Calculated properties

transition-state theory on ωB97M-V//r2SCAN+rVV10 predicts that tetrakis(dimethylamido)hafnium adsorbed on a full inhibitor layer of CF3COOH (bound by CF3COOH + NH2* → C2O2F3* + NH3; 3.4 per nm²) on amorphous Si3N4 with 4.3×10¹⁴ cm⁻² NH2 and 4.3×10¹⁴ cm⁻² NH (1.16 nm² cell) (remark: not checked against measurements; one patch of a glass that a learned potential made; the slab has a lower form; with estimated vibrations) has a Arrhenius activation energy of molecular desorption (250 °C) of 0.78 eV, a log10 of the rate constant of molecular desorption in s⁻¹ (150 °C) of 9.8, a log10 of the rate constant of molecular desorption in s⁻¹ (250 °C) of 11.6 and a log10 of the rate constant of molecular desorption in s⁻¹ (350 °C) of 12.8.

ωB97X-D3(BJ) gives gaseous Ga(O2CH)2⁺ (singlet, cation of: bis(formato)gallium) a zero-point energy of 1.346 eV.